{"compound": "Cs₂SrU₃S₈ (cesium strontium uranium sulfide)", "space_group": "R3m, #160", "method": "r2SCAN+rVV10", "unsigned on-site spin magnetic moment (U, w/ SOC) [μB]": 1.79, "total spin moment (SOC included) [μB per formula unit]": 5.66}
{"compound": "intermetallic TaCo₆Al₅", "space_group": "Cmmm, #65", "method": "r2SCAN", "unsigned on-site spin magnetic moment (Co, w/ SOC) [μB]": 0.86}